Simulation summary

With r2SCAN+rVV10, we obtain for the band of the Si-Si stretch of SiH2 bonded to two Si (mixed with the motion of the slab's own bonds; Si-Si stretch of SiH2 bonded to Si; one mode per cell) at the reacting site after the step Si2H6(g) → Si2H5* + H* (at the two atoms of one dimer (bare Si and bare Si)) on clean Si(001)-(2×1) surface (lateral cell size 2.4 nm²) (remark: the product may have lower forms) a harmonic wavenumber of 460 cm-1.
With r2SCAN+rVV10, we obtain for the band of the symmetric C-H stretch of CH3 bonded to N (4 modes per cell) at the reacting site after the step O-H* + SiMe2(NMe2)2 → O-SiMe(NMe2)2* + CH4 on hydroxylated α-cristobalite SiO2(101) (single silanols, 4.9 OH/nm²) (lateral cell size 1.6 nm²) (remark: such values missed their lab check in r2SCAN+rVV10; the product may have lower forms) a harmonic wavenumber (intensity-weighted mean) of 2960 cm-1, an anharmonic wavenumber (Morse estimate) of 2831 cm-1 and a harmonic wavenumber with D in place of H of 2129 cm-1.